Computed values

r²SCAN run on Fe3Co2Rh [P4/mmm] finished: log moment slope with log volume = 0.36, hydrostatic bulk modulus = 203 GPa